With RPBE, we obtain for a B_Si center in C54 titanium disilicide (remark: not checked against measurements) a relaxation volume of -6.2 Å³, a slope of the formation energy with tensile biaxial strain in the (001) plane of 69 meV/% and a slope of the formation energy with tensile strain under uniaxial stress along [100] of 25 meV/%.
With harmonic transition-state theory on rev-vdW-DF2, we obtain for CNH₂(a) → NH₂(a) + C(a) on TiAl(110) (γ phase, Al-terminated) (remark: this method missed its lab check on barriers) a log10 of the forward rate constant in s⁻¹ (200 °C) of 6.6, a log10 of the forward rate constant in s⁻¹ (300 °C) of 7.8, a log10 of the forward rate constant in s⁻¹ (400 °C) of 8.6 and a log10 of the backward rate constant in s⁻¹ (300 °C, per site at unit coverages) of 1.2.
Calculations on a Tiᵢ center in TiAl₂ (Cmmm, No. 65) (with lattice parameters ordered a < b) with r2SCAN meta-GGA (remark: not checked against measurements; a lower path may exist; uses lower magnetic states in which it wasn't relaxed) yield a migration volume (along a) of -0.9 Å³, a Vineyard attempt frequency (along a) of 21 THz and a magnitude of the saddle's imaginary frequency (along a) of 2.8 THz.
With ωB97X-D3(BJ), we obtain for gaseous Ir(Me-amd)(CO)⁻ (doublet, rearranged, anion of: carbonyl(N,N'-dimethylacetamidinato)iridium) a zero-point energy of 3.777 eV.
Calculations on a N_O center in ordered Hf₀.₅Zr₀.₅O₂ (Pc, No. 7) (ordered alloy, lowest-energy configuration for each charge state) with HSE06 hybrid DFT (remark: not checked against measurements) yield a transition level above valence band (+2/+1) of 1.77 eV, a pressure coefficient of the transition level's height above the valence band (+2/+1) of -10 meV/GPa and a pressure coefficient of the transition level's depth below the conduction band (+2/+1) of 21 meV/GPa.
With r²SCAN+rVV10, we obtain for the tetragonal polymorph of HfO₂ (P42/nmc) with 9.38% of its cation sites taken by Y and 9.38% by P (zero stress, one Hf₂₆Y₃P₃O₆₄ special quasirandom structure (SQS)) (remark: the tetragonal cell is distorted, and is tetragonal only on average) an effective coordination number of Y of 7.1, a mean bond length of Y of 2.293 Å, an effective coordination number of Hf of 6.1, a mean bond length of Hf of 2.111 Å, an effective coordination number of P of 4.0 and a mean bond length of P of 1.564 Å.
Calculations on an isolated neutral H–Se atom pair (lowest state identified, spin-unrestricted SCF) with scalar-relativistic r²SCAN yield an expectation value of S² (0.6 Å apart) of 0.75, an expectation value of S² (0.7 Å apart) of 0.75, an expectation value of S² (0.8 Å apart) of 0.75, an expectation value of S² (0.9 Å apart) of 0.75, an expectation value of S² (1 Å apart) of 0.75 and an expectation value of S² (1.1 Å apart) of 0.75.
With r²SCAN+rVV10, we obtain for the 180° DW on (010) in o-Hf₀.₈₇₅Ce₀.₁₂₅O₂ (Pca21) (wall type with switched tetragonal distortion and zero relative shift of the polar layers, equivalent locally to Pbca, one random distribution of the cations, 168 sites in the model) (remark: not checked against measurements) a wall energy of -42 mJ/m² and a mean barrier for the wall to move one step, held flat (with oxygen crossing the cation plane) of 288 mJ/m².
Calculations on the electron-induced heterolytic cleavage GeClBr₃ → GeClBr₂⁺ + Br⁻ in the gas phase with ωB97M-V//ωB97X-D3(BJ) (remark: not checked against measurements) yield a thermochemical threshold energy at 0 K of 8.02 eV.
Calculations on the elementary step SiBr₂I* + * → SiBrI* + Br* on Mo₅Si₃(110) with Si termination with r²SCAN+rVV10//rev-vdW-DF2 (remark: not checked against measurements) yield a reaction energy (each species adsorbed separately) of -1.10 eV.
With CCSD(T)//ωB97X-D3(BJ), we obtain for the gas-phase dissociative electron attachment e⁻ + BMe(OH2) → B(OH2)⁻ (as loosely held pieces) + CH3 (remark: not checked against measurements) a thermochemical threshold energy at 0 K of -1.79 eV.
Calculations on the reaction CH3NH* → CH3* + NH* on Hf/N-terminated HfN(100) with r²SCAN+rVV10//rev-vdW-DF2 (remark: not checked against measurements; the program warned about an electronic state) yield a reaction energy (each species adsorbed separately) of -0.32 eV.